DFT results

Sn3In8 [C2/m, #12] was studied in GAM, where its density of states within about 0.4 eV of the Fermi level equals 0.475 states/eV per atom. A substitutional Pd impurity at the Pt site (PdPt) in filled skutterudite Pt4BaGe12 (1-in-8 replacement) was studied in DFT (PBEsol), where its density of states within about 0.4 eV of the Fermi level equals 0.478 states/eV per atom. Al6Ni2Au3PtZr4Hf2 [Cm, #8] was studied in MGGAC, where its density of states within about 0.4 eV of the Fermi level equals 0.464 states/eV per atom. Ta5CN4 [P-6m2, #187] was studied in optB88-vdW, where its density of states within about 0.4 eV of the Fermi level equals 0.319 states/eV per atom. Within r2SCAN+D3(BJ), the neutral S vacancy (VS) (site 1 of 7) in Mo2Nb2S7Se [Pm, #6] (supercell size: 24 atoms) is found to have a density of states within about 0.4 eV of the Fermi level of 0.465 states/eV per atom. Within r2SCAN meta-GGA, neutral Cu on the Ga site (CuGa) in GaCuPdIr [F-43m, #216] (supercell size: 32 atoms) is found to have a density of states within about 0.4 eV of the Fermi level of 0.521 states/eV per atom. Within SCAN+rVV10, Pb4Th5 [P63/mcm, #193] is found to have a density of states within about 0.4 eV of the Fermi level of 0.784 states/eV per atom. Neutral S on the Si site (SSi) in Sc5SiS5 [C2/m, #12] (supercell size: 44 atoms) was studied in vdW-DF3-opt1, where its density of states within about 0.4 eV of the Fermi level equals 0.283 states/eV per atom. A neutral Y-on-Au antisite in Y2Rh3Au [R-3m] (24-atom cell) was studied in HSE06 hybrid DFT, where its density of states within about 0.4 eV of the Fermi level equals 0.565 states/eV per atom. Sc10SbAs7Se2 [Pm, #6] was studied in HISS, where its density of states within about 0.4 eV of the Fermi level equals 0.196 states/eV per atom and its energy of mixing from Sc5Sb4Se and Sc5As4Se in the I4/m structure equals 14.36 meV/atom. A substitutional P impurity at the N site (PN) (next to 1 Ga and 3 In) in GaInNAs [Cm, #8] (1-in-8 replacement) was studied in r2SCAN+rVV10, where its density of states within about 0.4 eV of the Fermi level equals 0.119 states/eV per atom. CuY2Mg3 [R-3m, #166] was studied in TM, where its density of states within about 0.4 eV of the Fermi level equals 0.947 states/eV per atom.